formula; space group; case; theory; mean distance from Ni to its 2 nearest neighbours [Å]
Ni₂Pd₂Si; Cmm2; SL with (m, n) = (2, 2); DFT (r2SCAN); 2.324